* the transition state of the gas-phase ligand exchange RhCl(PF3)2 + SiH2I2 → RhI(PF3)2 + SiH2ClI, singlet path: ωB97X-D3(BJ) Rh···Cl separation in the bond undergoing cleavage 2.37 Å, order of the breaking rhodium-chlorine bond from Mayer analysis 0.52, Si···I separation in the bond undergoing cleavage 2.72 Å, order of the breaking silicon-iodine bond from Mayer analysis 0.65, forming Rh–I bond length 2.59 Å, Mayer bond order of the developing rhodium–iodine bond 0.67
* Aurivillius-phase SrBi2Ta2O9 (Cmc21), Ar interstitial defect (Ar_i), Δμi = 0 for all elements, relative to the elemental phases: HSE06 (remark: a lower state may be missing; the guest may have taken a host atom's site; not checked against measurements) ΔEf(q = +2) with the Fermi energy at the VBM 0.54 eV
* HfZrO4 (Pc), N on O's site next to Sr on Hf's site, polar orthorhombic phase, Hf and Zr in alternate (001) planes, charge +1, on the O site with 2 Hf at 2.04 to 2.13 Å and 1 Zr at 2.17 Å: r²SCAN Bader charge of one Hf atom 3.8 Å from the defect center 2.65 e, Bader charge of one O atom 4.3 Å from the defect center -1.34 e, Bader charge of one O atom 4.9 Å from the defect center -1.31 e
* oxygen interstitial near the heterointerface of an amorphous ZrO2 film on amorphous Al2O3, depth 2.7 Å in a-Al2O3 from interface 1, q = +2: 1 Al and 1 O neighbours, q = -2: 2 Al and 1 Zr neighbours: HSE06 (remark: one site in one model; a metastable level; this method missed its lab check) vertical transition level relative to the a-ZrO2 valence band maximum, q = +1 → 0 3.01 eV, Franck-Condon shift in the final state of the +1 → 0 charge transition 1.87 eV, vertical transition level relative to the a-ZrO2 valence band maximum, q = 0 → +1 -0.06 eV, Franck-Condon shift in the final state of the 0 → +1 charge transition 1.20 eV, mass-weighted atomic displacement on charge capture or emission, ΔQ (+1/0) 3.3 amu^½ Å
* first transition state in the aqueous cleavage of the Si-O bond of Si(NH2)3-OSiH3 (a cluster model of silicon oxynitride) by F⁻ with NH4⁺, 3 further explicit waters, etchant at 1 mol/L, its parts already together, associative path; at this point: Si-O forms and H transfer: ωB97M-V/SMD//B3LYP-D4 WBI of the Si–O bond to the leaving group 0.73, IAO partial charge of the central Si 1.80 e, IAO-derived partial atomic charge on the O being displaced -1.01 e, forming-bond Si–O Wiberg index 0.11
* Al2Ti (Cmmm), interstitial O next to a vacancy of Al, vacancy on the 4j Al site, with the a axis shorter than b: LAK + defect scattering theory (remark: not checked against measurements) Δρ0,avg/c in the dilute limit 39.2 μΩ cm per at.%
* ZB InAs, Mg interstitial defect (Mg_i), q = +2, n_def = 1 × 10²⁰ cm⁻³, no scattering by free carriers: HSE06 (partly with r2SCAN force constants) + T-matrix and Boltzmann transport (remark: the same calculation in r2SCAN missed its lab check on dopants that give free carriers; the defect's scattering is probably a little low) κL at 200 K 27.7 W/(m K), κL at 400 K 14.4 W/(m K), κL at 600 K 9.42 W/(m K)
* bixbyite In2O3 (Ia-3), Mg–Zn defect pair (Mg_In–Zn_In), minimum-energy configuration at every charge state: HSE06 (remark: the pair may not be bound; its two charges lie on unlike sites or axes; not checked against measurements) ε(0/-2) − E_VBM at ΔV/V = -1.5% (hydrostatic) 1.733 eV, ε(0/-2) − E_VBM at ΔV/V = +1.5% (hydrostatic) 1.712 eV, thermodynamic transition level 0/-2 above the valence band edge for -2% biaxial strain on (001), in the most stable defect orientation 1.783 eV, thermodynamic transition level 0/-2 above the valence band edge for +2% biaxial strain on (001), in the most stable defect orientation 1.717 eV, (0/-2) charge transition level above the VBM at -1% strain under uniaxial stress along [110], most favorable defect orientation 1.745 eV, (0/-2) charge transition level above the VBM at +1% strain under uniaxial stress along [110], most favorable defect orientation 1.724 eV
* zinc-blende ZnS (F-43m), Ba atom occupying a Zn lattice site (Ba_Zn): r²SCAN shortest Ba–S bond length, q = +2 2.94 Å, Ba displacement from the ideal lattice site, charge state +2 1.03 Å, shortest Ba–S bond length, q = 0 2.78 Å, Ba displacement from the ideal lattice site, charge state 0 0.49 Å
* In-Zn-O in the amorphous phase (In:Zn at. ratio 2:1), Zn atom (bonded to 4 O; 3.90 Å from the defect) at an O vacancy holding two H (charge 0; as two H on metals; the missing O was bonded to 4 In; nearest metals In at 1.7 Å, In at 2.4 Å, In at 2.4 Å, In at 2.8 Å and Zn at 3.7 Å): r²SCAN (remark: such values missed their lab check; a learned potential made the glass; includes a lasting rearrangement of the glass) electric quadrupole interaction constant C_Q(⁶⁷Zn) -14.1 MHz, quadrupolar asymmetry parameter ηQ 0.42
* thermal ALD of CuAl on Al/Cu-terminated η2-CuAl(001) (axes b < c < a) from [CuI]3, then AlH(CH3)2, doses: 10 Pa for 2 s then 100 Pa for 10 s, with 5 s purges: a mean-field microkinetic model on rev-vdW-DF2 (worse than guessing on published processes) (remark: this model missed its lab check; growth may be false or begin too cold, as the functionals may put it too far downhill; growth from the precursor alone may be false; unlimited, CVD-like growth from an endless supply of gas, off the film's composition; the amount may depend on the film's assumed reach; the co-reactant alone keeps depositing its own metal; growth may be false, as a reactant would probably just condense) net Al deposition per ALD cycle at 100 °C 130 atoms/nm², net Cu deposition per ALD cycle at 100 °C 65 atoms/nm²
* La_Si near the interface of SiO2 with the polar (0001) and (000-1) faces of 4H-SiC, 3.0 Å into the amorphous SiO2 from interface 2, the C face, (000-1), of 4H-SiC against SiO2, at a site bonded to 1 C + 3 O: HSE06 (remark: one site in one model) net spin polarization N↑ − N↓ in charge state +1 0.00 Bohr magnetons, shortest bond length of the La atom, to O, charge state +1 2.079 Å, atomic charge of La in the intrinsic atomic orbital basis, charge state +1 1.32 e
* hexagonal TaN (P-62m), diffusion of interstitial S, S on the N site with that atom kicked out in the ground state, at the highest saddle point for 3D diffusion, where S has 5 Ta and 4 N neighbors and host N is off-lattice: r²SCAN ħω_min of the three S normal modes (frozen host) 30 meV, intermediate ħω of the three localized S modes in a rigid host lattice 62 meV, highest vibrational mode energy ħω of S (host atoms fixed) 76 meV
* cubic WN (Pm-3m), He bound to the N vacancy: r2SCAN+rVV10 on rescaled r2SCAN geometries (remark: not checked against measurements; a site further from the vacancy may bind it more) log₁₀ cv for 50% He trapping at 100 °C (cv in vacancies per host atom) -1.8, log₁₀ cv for 50% He trapping at 400 °C (cv in vacancies per host atom) -1.5, log₁₀ cv for 50% He trapping at 800 °C (cv in vacancies per host atom) -1.4
* a free-standing (101) film of 6 cation layers cut from tetragonal (P42/nmc) HfO2, indexed on a 3.6 × 3.6 × 5.2 Å cell, with 2 H2O taken up on each face, doped with 2 Gd for Hf and 1 O vacancy per 45 Å² cell, dopants in the middle layers: r2SCAN+rVV10 (remark: not checked against measurements; the doped film is only metastable) dopant formation energy with bixbyite Gd2O3 as source and monoclinic HfO2 as sink -0.442 eV per Gd
* cubic Dy2O3, Ag interstitial defect (Ag_i): r2SCAN with HSE06 band edges (remark: a lower state may be missing; the guest may have taken a host atom's site; the carriers may be the host's own; a further charge may be stable) minimum stable charge state -1 e